compound & symmetry & case & method & average nearest-neighbor distance ⟨dNN⟩ [Å] & z_max − z_min of the slab's atomic positions [Å] & shortest interatomic distance [Å] \\
\hline
hexagonal Hf6GaSb2(10-10) slab & P-62m & d_slab = 19.4 Å & r2SCAN & 2.815 & 17.66 & 2.666 \\
hexagonal Rh3Cu(11-20) slab & P-6m2 & d_slab = 4.0 Å & r2SCAN & 2.471 & 2.452 & 2.393 \\